Calculations on the loss of one F atom from adsorbed Zn(C<sub>2</sub>H<sub>5</sub>)F to the Mo(110) surface, leaving Zn(C<sub>2</sub>H<sub>5</sub>)* and F* with RPBE//rev-vdW-DF2 (remark: no saddle, as the path falls straight to the products; the top lies below the separated reactants or products) yield a ΔE<sub>max</sub> of the proposed path vs. adsorbed reactant of -0.60 eV and a maximum energy along the proposed reaction path, relative to the gas-phase reactant of -1.13 eV.
Calculations on RuO<sub>4</sub>* dissociation to RuO<sub>3</sub>* + O* on H/Ru(0001) with 7.9 H atoms/nm² (cell cross-section 1.02 nm^2) with r2SCAN+rVV10//rev-vdW-DF2 (remark: the same calculation in rev-vdW-DF2 missed its lab check on clean surfaces' barriers; an adsorbed state may be short-lived; it may split as it lands; no saddle, as the path falls straight to the products; the top lies below the separated reactants or products) yield a ΔE<sub>max</sub> of the proposed path vs. adsorbed reactant of -0.06 eV.